Simulation summary

Within HSE06 with spin–orbit coupling, electrons in pyrite-type osmium disulfide in Pa-3 is found to have a Seebeck coefficient at 300 K (doping 1e+18 per cm³) of -322 μV/K, a Seebeck coefficient at 300 K (doping 1e+19 per cm³) of -142 μV/K and a Seebeck coefficient at 300 K (doping 1e+20 per cm³) of -39 μV/K.